DFT results

monoclinic MgN$_{4}$Si$_{2}$Zn (P2$_{1}$), -0.8% [100] uniaxial strain by PBE0@PBE => calculated bandgap 5.91 eV
rhombohedral ordered Ge$_{0.25}$Si$_{0.75}$ (R3m) by PBEsol => polycrystalline shear modulus in the Voigt-Reuss-Hill approximation 57.87 GPa, isotropic Young's modulus in the Voigt–Reuss–Hill (VRH) scheme 141.3 GPa, elastic modulus C$_{11}$ 169.0 GPa, elastic modulus C$_{12}$ 46.26 GPa, elastic modulus C$_{13}$ 37.54 GPa